Simulation summary

Compound; Space group; Method; Remark; Result
Br3Gd2N; P-1, no. 2; r2SCAN+rVV10; -; "ratio of bulk modulus to shear modulus 2.50; vl 3.05 km/s; transverse elastic wave velocity vt 1.56 km/s; vm 1.75 km/s; Debye temperature θD 175 K; minimum lattice thermal conductivity κ_min 0.39 W/mK"
C10H12MnN6O2Se2; P21/c; r2SCAN+rVV10; -; V/N 12.1 Å3/atom
CuW2Cl10; P-1; r2SCAN+U+rVV10; -; V/N 24.2 Å3/atom
As2KPZn4; P4/mmm, no. 123; r²SCAN; -; "Zn quadrupolar coupling magnitude 14.4 MHz; highest zero-field quadrupole resonance frequency of the Zn nuclei 4.11 MHz; Vzz at the As nucleus 0.156 ×10²¹ V/m²; asymmetry parameter of the electric field gradient at As 0.00; As quadrupolar coupling magnitude 1.17 MHz; highest zero-field quadrupole resonance frequency of the As nuclei 0.587 MHz"
Ca2Sb4ScZr; P2/m, no. 10; r2SCAN+rVV10; -; "⟨V_Bader⟩(Ca) 14.7 Å³; ⟨V_Bader⟩(Sc) 12.3 Å³; ⟨V_Bader⟩(Zr) 16.3 Å³; ⟨V_Bader⟩(Sb) 41.8 Å³"
FeO6OsRa; P312, no. 149; HSE06; -; "magnitude of the largest Fe magnetic moment within atomic spheres 3.99 μ_B; magnitude of the largest Os magnetic moment within atomic spheres 0.44 μ_B"
Ir2LaV2; I4/mmm, no. 139; r²SCAN; -; enthalpy of formation -0.60 eV atom⁻¹
FI3PdRb2; Amm2, no. 38; r2SCAN+rVV10 shifted to the HSE06 gap; -; "theoretical energy difference ΔE (absorption onset minus band gap) 0.93 eV; lowest photon energy with direct absorption coefficient α_dir ≥ 10 μm⁻¹ 2.59 eV; direct absorption coefficient at 589 nm 0.014 per μm; η_max of an ideal 0.5 μm thick solar cell (direct transitions only) 7.7 %"
Mg14HfBi; P-6m2; r²SCAN; -; ρλ along the worst axis 27.8 ×10⁻¹⁶ Ω m²
Bi5O7F; P-1; r2SCAN+rVV10; -; "mh* (DOS) 4.2 mₑ; 300 K effective density of valence-band states NV 2.1e+20 cm⁻³; energy spacing of the two uppermost valence bands 0.02 eV"
Y2FeIr4P3; P-4m2; r²SCAN; metallic, and in good metals electrons carry most of the heat; "ratio of bulk modulus to shear modulus 2.28; vl 5.32 km/s; transverse elastic wave velocity vt 2.80 km/s; vm 3.13 km/s; Debye temperature θD 370 K; minimum lattice thermal conductivity κ_min 0.96 W/mK"
Ba2BiNiO6; Fm-3m; HSE06; -; theoretical spin-resolved band gap (one channel) 2.04 eV